Simulation summary

Calculations on molybdenum mononitride in P6_3/mmc with DFT (LDA) yield a density of states within about 0.2 eV of the Fermi level of 0.395 states/eV per atom.
Calculations on the (100) CoTiZrSi2 surface in I-4m2 (7.6 Å thick) with DFT-PBEsol yield a density of states within about 0.2 eV of the Fermi level of 0.761 states/eV per atom, a spin polarisation near the Fermi level of -13.77 % and a largest spin moment on one atom of 0.398 μB.